- reaction Ni(CH2CHCH2)(Cp)* → Ni(Cp)* + CH2CHCH2* on Si-terminated NiSi2(111) precovered with 15.6 Ni per nm², 1.15 nm² cell: r2SCAN+rVV10//rev-vdW-DF2 (remark: the same calculation in rev-vdW-DF2 missed its lab check on clean surfaces' barriers; DFT didn't follow the whole path) energy barrier for the surface reaction from the adsorbed initial state 0.82 eV, E$_a$,rev (from separately adsorbed products) 1.13 eV, energy of the activated complex relative to the reactant in the gas phase -2.01 eV
- the reaction Ru(CH2CHCHCH2)(PhEt)* → Ru(CH2CHCHCH)(PhEt)* + H* on Ru(0001) precovered with 5.0 O per nm², 1.59 nm² cell, PhEt: ethylbenzene: r2SCAN+rVV10//rev-vdW-DF2 (remark: the same calculation in rev-vdW-DF2 missed its lab check on clean surfaces' barriers; a pose with a barely broken bond is lower; an adsorbed state may be short-lived) energy barrier for the surface reaction from the adsorbed initial state 0.70 eV
- Pt(C$_2$H$_5$)F$_5$* → Pt(C$_2$H$_4$)F$_5$* + H* on Pt(111): r2SCAN+rVV10//rev-vdW-DF2 (remark: the same calculation in rev-vdW-DF2 missed its lab check; further bonds break past the saddle) energy barrier for the surface reaction from the adsorbed initial state 0.90 eV
- dissociation of adsorbed H$_2$O into adsorbed OH and H on CO-precovered Ir(111) (7.8 CO per nm²), 1.03 nm² cell: rev-vdW-DF2 (remark: this method missed its lab check on clean surfaces' barriers; the layer rearranges into a higher form than its reference, and a lower one may exist) energy barrier for the surface reaction from the adsorbed initial state 0.87 eV, E$_a$,rev (from separately adsorbed products) 0.51 eV, energy of the activated complex relative to the reactant in the gas phase 0.58 eV
- Ru(C2H4)F4* → RuF4* + C2H4* on Al/Ru-terminated RuAl(110): RPBE//rev-vdW-DF2 (remark: only an estimate, as no saddle converged) energy barrier for the surface reaction from the adsorbed initial state 0.55 eV
- reaction Si$_2$Cl$_6$* → 2 SiCl$_3$* on Co/Si-terminated CoSi(100) precovered with 2.6 CH$_2$CHCH$_2$ per nm², 1.17 nm² cell: r2SCAN+rVV10//rev-vdW-DF2 (remark: the same calculation in rev-vdW-DF2 missed its lab check on clean surfaces' barriers; it may split as it lands; the slab's lower magnetic state isn't used) energy barrier for the surface reaction from the adsorbed initial state 1.67 eV
- reaction TiCpCl2* → TiCpCl* + Cl* on Si/Ti-terminated C54-TiSi2(131) (axes a < b < c): RPBE//rev-vdW-DF2 energy barrier for the surface reaction from the adsorbed initial state 0.52 eV
- the reaction Al(Me-amd)(C2H5)2* → Al(C2H5)2* + Me-amd* on Al/Cu-terminated θ-CuAl2(101), Me-amd: N,N'-dimethylacetamidinate: optB88-vdW//rev-vdW-DF2 (remark: the same calculation in rev-vdW-DF2 missed its lab check; the top lies below the separated reactants or products) energy barrier for the surface reaction from the adsorbed initial state 0.19 eV, energy of the activated complex relative to the reactant in the gas phase -1.39 eV
- reaction Mo(N(CH3)2)* → Mo(CH3NCH2)* + H* on Mo/Si-terminated tetragonal MoSi2(110): r2SCAN+rVV10//rev-vdW-DF2 (remark: the same calculation in rev-vdW-DF2 missed its lab check; the barrier may be too low, as DFT didn't follow the whole path) energy barrier for the surface reaction from the adsorbed initial state 0.59 eV
- SiICH3* → SiCH3* + I* on the Si-terminated Mo5Si3(110) surface: optB88-vdW//rev-vdW-DF2 (remark: the same calculation in rev-vdW-DF2 missed its lab check) energy barrier for the surface reaction from the adsorbed initial state 0.27 eV
- CO$_2$* → CO* + O* on Rh(211) precovered with 7.5 O/nm², 1.07 nm² cell: optB88-vdW//rev-vdW-DF2 (remark: the same calculation in rev-vdW-DF2 missed its lab check on clean surfaces' barriers; the barrier may be too high, as the path starts above the reactants' lowest state; the layer rearranges into a higher form than its reference, and a lower one may exist) energy barrier for the surface reaction from the adsorbed initial state 1.22 eV, E$_a$,rev (from separately adsorbed products) 0.67 eV, energy of the activated complex relative to the reactant in the gas phase 0.90 eV
- reaction H2* → 2 H* on Al-terminated γ-TiAl(110) precovered with 7.3 I per nm², 1.37 nm² cell: RPBE//rev-vdW-DF2 (remark: the surface itself rearranges; the layer rearranges into a lower form than its reference; an adsorbed state may be short-lived; counts from the reactant's rearranged layer; the search may have missed a lower arrangement of the layer; may include a further rebuilding of the surface; the saddle is mainly another motion than the bond's breaking) energy barrier for the surface reaction from the adsorbed initial state 1.05 eV, E$_a$,rev (from separately adsorbed products) 2.50 eV
- the reaction MoO2(acac)2* → MoO2(CH3C(O)CHC(CH2)O)(acac)* + H* on Mo(111), acac: acetylacetonate: r2SCAN+rVV10//rev-vdW-DF2 (remark: the same calculation in rev-vdW-DF2 missed its lab check) energy barrier for the surface reaction from the adsorbed initial state 0.31 eV, energy of the activated complex relative to the reactant in the gas phase -7.51 eV
- surface reaction SiHI$_3$(a) → SiI$_3$(a) + H(a) on the Si termination of HfSi(210) (unit cell axes b < c < a): rev-vdW-DF2 (remark: this method missed its lab check; an adsorbate has partly split; it probably has a faster way to split; only an estimate, as no saddle converged; further bonds break past the saddle) energy barrier for the surface reaction from the adsorbed initial state 0.88 eV
- CH$_3$CH(CH$_2$)OH* → CH$_3$C(CH$_2$)OH* + H* on W(110): optB88-vdW//rev-vdW-DF2 (remark: the same calculation in rev-vdW-DF2 missed its lab check) energy barrier for the surface reaction from the adsorbed initial state 0.40 eV
- CH$_3$NHCH* dissociation to CH$_3$NHC* + H* on the CoSi$_2$(110) surface exposing both Co and Si: r2SCAN+rVV10//rev-vdW-DF2 (remark: the same calculation in rev-vdW-DF2 missed its lab check) energy barrier for the surface reaction from the adsorbed initial state 0.98 eV
- reaction Ni(CH2CHCH2)(Cp)* → Ni(CH2CHCH)(Cp)* + H* on Ni/Si-terminated NiSi(111) precovered with 2.6 Si per nm², 1.16 nm² cell: r2SCAN+rVV10//rev-vdW-DF2 (remark: the same calculation in rev-vdW-DF2 missed its lab check on clean surfaces' barriers) energy barrier for the surface reaction from the adsorbed initial state 1.19 eV
- reaction Al(MeCp)Cl* → AlCl* + (MeCp)* on Al-terminated D023-ZrAl3(110): RPBE//rev-vdW-DF2 energy barrier for the surface reaction from the adsorbed initial state 0.45 eV
- dissociation of adsorbed Al(CH$_2$CHCH$_2$)I into Al(CH$_2$CHCH$_2$)* and I* on Al-terminated Ni$_2$Al$_3$(10$\bar{1}$1): RPBE//rev-vdW-DF2 energy barrier for the surface reaction from the adsorbed initial state 0.14 eV
- the reaction Hf(MeCp)(NH)* → Hf(MeCp)* + NH* on Hf/N-terminated HfN(100): rev-vdW-DF2 (remark: this method missed its lab check) energy barrier for the surface reaction from the adsorbed initial state 2.37 eV
- dissociation of adsorbed CH$_3$CHCH into CH$_3$CCH* and H* on Al-terminated NiAl(100): optB88-vdW//rev-vdW-DF2 (remark: the same calculation in rev-vdW-DF2 missed its lab check) energy barrier for the surface reaction from the adsorbed initial state 0.39 eV
- reaction Zr(CH3O)(MeCp)(CH3)* → Zr(MeCp)(CH3)* + CH3O* on Si-terminated ZrSi2(021) (axes c < a < b): optB88-vdW//rev-vdW-DF2 (remark: the same calculation in rev-vdW-DF2 missed its lab check) energy barrier for the surface reaction from the adsorbed initial state 0.76 eV
- the reaction Ta(CH3OH)(CH3O)4(NH2)* → Ta(CH3O)4(NH2)* + CH3OH* on N-terminated ε-TaN(10-11): r2SCAN+rVV10//rev-vdW-DF2 (remark: the same calculation in rev-vdW-DF2 missed its lab check) energy barrier for the surface reaction from the adsorbed initial state 0.33 eV
- dissociation of SiH$_3$N(CH$_3$)$_2$* into SiH$_2$N(CH$_3$)$_2$* and H* on the Si-terminated TaSi$_2$(10$\bar{1}$2) surface precovered with 11.8 Si atoms/nm², 1.53 nm² cell: RPBE//rev-vdW-DF2 (remark: the saddle has no imaginary mode on a rigid slab) energy barrier for the surface reaction from the adsorbed initial state 0.81 eV, energy of the activated complex relative to the reactant in the gas phase 0.71 eV